Q: What does LDA give for the (010) surface of IrPtSi2 [Pmc21] (6.1 Å film)?
A: The work function is 3.76 eV.